| crystal | symmetry | functional | result |
|---|---|---|---|
| Sc4Au5Zn | P4/mmm | r2SCAN | Sc 3d partial density of states at the Fermi level per eV per Sc atom 0.71; Au 5d partial density of states at the Fermi level per eV per Au atom 0.076; Zn 3d partial density of states at the Fermi level per eV per Zn atom 0.005 |
| intermetallic Mg14CrSn | Amm2 | r2SCAN | Cr 3d partial density of states at the Fermi level per eV per Cr atom 0.40; Sn 5s partial density of states at the Fermi level per eV per Sn atom 0.063; Sn 5p partial density of states at the Fermi level per eV per Sn atom 0.44 |